With r²SCAN, we obtain for Ir2Mn2Rh3 (C2/m) a volume per atom of 13.8 A^3/atom. Calculations on HgI8Sr4 (Cm) with r2SCAN+rVV10 yield a volume per atom of 47.3 A^3/atom.